First-principles data

## fcc Rh(111)/hexagonal CaAgP(101̄0) interface
r2SCAN+rVV10 with HSE06 band edges results
remark: this method failed a lab check: a barrier's change between two metals on one substrate
n-SBH: -0.08 eV
p-SBH: 0.22 eV

## InAs(110)–V interface
r2SCAN with HSE06 band edges results
remark: this method failed a lab check: a barrier's change between two contacts on one III–V crystal; this method failed a lab check: a barrier's change between two nitrides or other such compounds on Si or Ge
n-SBH: -0.37 eV
p-SBH: 0.62 eV

## Si(111)–HfSi interface, with Al segregation
r2SCAN with HSE06 band edges results
remark: this method failed its lab check
n-SBH: 0.64 eV
p-SBH: 0.47 eV

## I4/mmm Pt2Si(101) on Fm-3m HfO2(111)
r2SCAN+rVV10 with HSE06 band edges results
remark: this method failed a lab check: a barrier's change between two metals on one substrate
n-SBH: 2.27 eV
p-SBH: 3.16 eV

## MgPd on AlN(000-1)
r2SCAN with HSE06 band edges results
remark: this method failed its lab check
n-SBH: 2.73 eV
p-SBH: 2.88 eV

## NbB2 on O-terminated diamond(001)
r2SCAN with HSE06 band edges results
remark: this method failed its lab check
n-SBH: 3.58 eV
p-SBH: 1.72 eV

## 3C-SiC(110)–FeCo₂Ga interface
r2SCAN with HSE06 band edges results
remark: this method failed its lab check
n-SBH: 0.52 eV
p-SBH: 1.70 eV

## ZrNi2Si2 on 3C-SiC(110)
r2SCAN with HSE06 band edges results
remark: this method failed its lab check
n-SBH: 0.56 eV
p-SBH: 1.66 eV

## ZnO(0001)–PtBi interface
r2SCAN with HSE06 band edges results
remark: this method failed its lab check
n-SBH: -0.75 eV
p-SBH: 3.25 eV

## BN(0001) (layered boron nitride type)–CuPd(110) interface
r2SCAN+rVV10 with HSE06 band edges results
n-SBH: 3.27 eV

## hexagonal WN(101̄0)/orthorhombic YAlO₃(100) interface
r2SCAN+rVV10 with HSE06 band edges results
remark: this method failed a lab check: a barrier's change between two metals on one substrate
n-SBH: 3.24 eV
p-SBH: 4.11 eV

## monoclinic tungsten trioxide-structured WO₃(1̄01)–Pd(111) interface
r2SCAN+rVV10 with HSE06 band edges results
n-SBH: 0.10 eV

## X2 oxyorthosilicate-structured Y₂SiO₅(001)–Ba(110) interface
r2SCAN+rVV10 with HSE06 band edges results
n-SBH: 1.75 eV

## hexagonal WN(101̄0)/monoclinic Sb₂AsS₂(201̄) interface
r2SCAN+rVV10 with HSE06 band edges results
remark: this method failed a lab check: a barrier's change between two metals on one substrate
n-SBH: 0.62 eV
p-SBH: -0.01 eV

## AlGaAs₂(001)–Sc₅Si₃ interface
r2SCAN with HSE06 band edges results
remark: this method failed its lab check
n-SBH: 0.40 eV
p-SBH: 1.34 eV

## hcp Er(101̄0)/spinel MgIn₂S₄(100) interface
r2SCAN+rVV10 with HSE06 band edges results
remark: this method failed a lab check: a barrier's change between two metals on one substrate; 4f levels left out
n-SBH: 0.11 eV
p-SBH: 2.62 eV

## P63/mmc Mo2GaC(0001) on I41/a CaMoO4(101)
r2SCAN+rVV10 with HSE06 band edges results
remark: this method failed a lab check: a barrier's change between two metals on one substrate
n-SBH: 0.49 eV
p-SBH: 4.33 eV

## Nb3Ga on GaAs(110)
r2SCAN with HSE06 band edges results
remark: this method failed its lab check
n-SBH: 0.37 eV
p-SBH: 0.85 eV

## GaN/a-B₀.₈Mg₀.₂O₁.₄ interface
r2SCAN with hybrid band edges results
remark: a learned potential made the glass; this method failed a lab check: barrier for electrons
conduction-edge offset (insulator relative to the semiconductor): 4.171 eV

## F-terminated diamond(111)–TaNi₂Ga interface
r2SCAN with HSE06 band edges results
remark: this method failed its lab check
n-SBH: 1.13 eV
p-SBH: 4.17 eV

## Al3Sc(111) on LaScO3(001) (orthorhombic perovskite structure)
r2SCAN+rVV10 with HSE06 band edges results
n-SBH: 1.79 eV

## Si(001)–YPd₃ interface
r2SCAN with HSE06 band edges results
remark: this method failed its lab check
n-SBH: 0.55 eV
p-SBH: 0.57 eV

## olivine-structured BeAl₂O₄(100)–Al₃Sc(111) interface
r2SCAN+rVV10 with HSE06 band edges results
n-SBH: 3.46 eV

## R-3m Pt2Te3(0001) on Imm2 SrSi6N8(010)
r2SCAN+rVV10 with HSE06 band edges results
remark: this method failed a lab check: a barrier's change between two metals on one substrate
n-SBH: 2.66 eV
p-SBH: 1.78 eV